{"compound": "AgGa₃As₂S₂", "space_group": "P4̄m2, #115", "method": "DFT (PBEsol)", "C33 [GPa]": 97.78, "C44 [GPa]": 35.61, "polycrystalline Poisson's ratio ν (Hill average)": 0.311, "longitudinal wave velocity of the polycrystalline aggregate [km s⁻¹]": 4.679, "polycrystalline transverse sound velocity [km s⁻¹]": 2.453, "θ_D from the mean sound velocity [K]": 291.9}